{"formula": "reaction of adsorbed RuOF4 with adsorbed AlH2 to form adsorbed RuOF3 and AlH2F on Ru(0001)", "xc": "rev-vdW-DF2", "remark": "this method missed its lab check; a lower minimum lies just before the saddle; further bonds break past the saddle; the top lies below the separated reactants or products", "activation barrier from the separately adsorbed reactants [eV]": -0.56}
{"formula": "SiCl4* -> SiCl3* + Cl* on δ-Ni2Si(100) with Ni termination, in the b < a < c setting", "xc": "RPBE//rev-vdW-DF2", "remark": "the saddle is mainly another motion than the bond's breaking", "activation barrier from the adsorbed reactant [eV]": 0.50, "energy of the transition state relative to the gas-phase reactant [eV]": 0.59}